- gallium(II) telluride, freestanding sheet, two layers, turned 180°, Te over Ga: PBE+D3 adhesion energy between the two layers 0.256 J/m²